First-principles data

At the r2SCAN+U level, TaCoSr₄O₈ [Cmmm] shows a Ta a-axis RMS displacement at 298 K of 0.049 Å, a u_rms(Ta) along b at 298 K of 0.058 Å, an rms displacement of Ta along c at 298 K of 0.049 Å, an O a-axis RMS displacement at 298 K of 0.082 Å, a u_rms(O) along b at 298 K of 0.078 Å and an rms displacement of O along c at 298 K of 0.082 Å.